Computed values

Task: estimate the DFT (r2SCAN) result for RuGa3 (space group P42/mnm).
Answer: ⟨q_Bader⟩(Ru) -0.94 e and ⟨q_Bader⟩(Ga) 0.31 e

Task: estimate the DFT (r2SCAN) result for TlCu3S3 (space group Pm-3n, cubic).
Answer: ⟨q_Bader⟩(Tl) 0.68 e, ⟨q_Bader⟩(Cu) 0.58 e and ⟨q_Bader⟩(S) -0.80 e

Task: estimate the DFT (r2SCAN) result for Nb6Mo5Rh (space group Immm, orthorhombic).
Answer: ⟨q_Bader⟩(Nb) 0.70 e, ⟨q_Bader⟩(Mo) -0.56 e and ⟨q_Bader⟩(Rh) -1.40 e

Task: estimate the DFT (r2SCAN) result for SrRu2BP (space group I4mm).
Answer: ⟨q_Bader⟩(Sr) 1.43 e, ⟨q_Bader⟩(Ru) -0.28 e, ⟨q_Bader⟩(B) -0.33 e and ⟨q_Bader⟩(P) -0.54 e

Task: estimate the r2SCAN+rVV10 result for Ca2Bi4Sb (space group I4/mmm, tetragonal).
Answer: ⟨q_Bader⟩(Ca) 1.38 e, ⟨q_Bader⟩(Bi) -0.54 e and ⟨q_Bader⟩(Sb) -0.60 e

Q: What does DFT (r2SCAN) give for Nb14WGa (space group P4/mmm, tetragonal)?
A: The ⟨q_Bader⟩(Nb) is 0.13 e, the ⟨q_Bader⟩(W) is -0.94 e and the ⟨q_Bader⟩(Ga) is -0.88 e.

Task: estimate the r2SCAN+U result for Pr2CoPtO6 (space group P21/c, monoclinic).
Answer: ⟨q_Bader⟩(Pr) 2.23 e, ⟨q_Bader⟩(Co) 1.41 e, ⟨q_Bader⟩(Pt) 1.50 e and ⟨q_Bader⟩(O) -1.23 e

Task: estimate the r2SCAN+rVV10 result for C4H10ClF2N (space group P21/c, monoclinic).
Answer: ⟨q_Bader⟩(C) 0.38 e, ⟨q_Bader⟩(H) 0.17 e, ⟨q_Bader⟩(N) -1.12 e, ⟨q_Bader⟩(Cl) -0.77 e and ⟨q_Bader⟩(F) -0.69 e

Task: estimate the DFT (r2SCAN) result for KNaReH9 (space group Pnma).
Answer: ⟨q_Bader⟩(K) 0.85 e, ⟨q_Bader⟩(Na) 0.87 e, ⟨q_Bader⟩(Re) 1.21 e and ⟨q_Bader⟩(H) -0.33 e

Q: What does r2SCAN+rVV10 give for Cs4US5 (space group I4, tetragonal)?
A: The ⟨q_Bader⟩(Cs) is 0.80 e, the ⟨q_Bader⟩(U) is 2.16 e and the ⟨q_Bader⟩(S) is -1.07 e.

Task: estimate the r2SCAN+rVV10 result for Ba2HgSbP (space group P21/m).
Answer: ⟨q_Bader⟩(Ba) 1.35 e, ⟨q_Bader⟩(Hg) -0.34 e, ⟨q_Bader⟩(Sb) -0.98 e and ⟨q_Bader⟩(P) -1.38 e

Q: What does DFT (r2SCAN) give for Zr6CoIn2 (space group P-62m, hexagonal)?
A: The ⟨q_Bader⟩(Zr) is 0.90 e, the ⟨q_Bader⟩(Co) is -2.23 e and the ⟨q_Bader⟩(In) is -1.59 e.

Task: estimate the DFT (r2SCAN) result for ZrNi6Zn6 (space group Immm, orthorhombic).
Answer: ⟨q_Bader⟩(Zr) 1.67 e, ⟨q_Bader⟩(Ni) -0.37 e and ⟨q_Bader⟩(Zn) 0.09 e

Task: estimate the r2SCAN+U+rVV10 result for Mn3CrO8 (space group R-3m).
Answer: ⟨q_Bader⟩(Mn) 2.00 e, ⟨q_Bader⟩(Cr) 2.07 e and ⟨q_Bader⟩(O) -1.01 e

Q: What does DFT (r2SCAN) give for TiNiPdCu (space group I-4m2, tetragonal)?
A: The ⟨q_Bader⟩(Ti) is 1.49 e, the ⟨q_Bader⟩(Ni) is -0.39 e, the ⟨q_Bader⟩(Pd) is -0.86 e and the ⟨q_Bader⟩(Cu) is -0.24 e.

Q: What does r2SCAN+rVV10 give for C4H4BrCuO4PS (space group P21/c, monoclinic)?
A: The ⟨q_Bader⟩(Br) is -0.09 e.